{"compound": "CrCo7", "space_group": "P4/mmm", "method": "DFT (r2SCAN)", "remark": "doubtful", "largest atomic spin magnetic moment [μB]": 2.569}
{"compound": "CuCoP2O7", "space_group": "C2", "system": "at 8 GPa", "method": "DFT (r2SCAN)", "remark": "doubtful: the run may have ended in a false, metastable or unconverged electronic or spin state", "largest atomic spin magnetic moment [μB]": 2.772}
{"compound": "C12H24MnN6O2S4", "space_group": "P2_1/c", "method": "HSE06+D3(BJ)", "largest atomic spin magnetic moment [μB]": 4.566}
{"compound": "americium dioxide", "space_group": "Fm-3m", "system": "+2.25% biaxial strain parallel to (001), zero out-of-plane strain", "method": "PBEsol+SOC", "largest atomic spin magnetic moment [μB]": 4.885, "magnitude of the largest atomic orbital magnetic moment [μB]": 1.675}
{"compound": "CrGa", "space_group": "Fd-3m", "method": "DFT (r2SCAN)", "largest atomic spin magnetic moment [μB]": 3.334}
{"compound": "C12H20CoN2O12", "space_group": "C2/m", "method": "hybrid DFT (HSE06)", "largest atomic spin magnetic moment [μB]": 2.770}
{"compound": "gadolinium oxychloride", "space_group": "P4/nmm", "system": "+3% uniaxial strain parallel to [001]", "method": "optB86b-vdW+U+SOC", "largest atomic spin magnetic moment [μB]": 6.803, "magnitude of the largest atomic orbital magnetic moment [μB]": 0.009}
{"compound": "Li2MnAs2O7", "space_group": "C2/c", "method": "DFT (r2SCAN)", "largest atomic spin magnetic moment [μB]": 4.530}
{"compound": "La3Pd2Ni2Zn4", "space_group": "Immm", "method": "DFT (PBE)", "largest atomic spin magnetic moment [μB]": 0.000}
{"compound": "Ba2OsBiO6", "space_group": "R-3", "method": "HSE12s", "largest atomic spin magnetic moment [μB]": 2.308}
{"compound": "half-Heusler TbNiBi", "method": "hybrid DFT (HSE06)", "largest atomic spin magnetic moment [μB]": 6.043}
{"compound": "InGaCrAlO6", "space_group": "R3", "system": "FM configuration", "method": "HISS", "largest atomic spin magnetic moment [μB]": 2.442}